* HfMnRh2 (P4/mmm, tetragonal): r²SCAN enthalpy of formation -0.8 eV per atom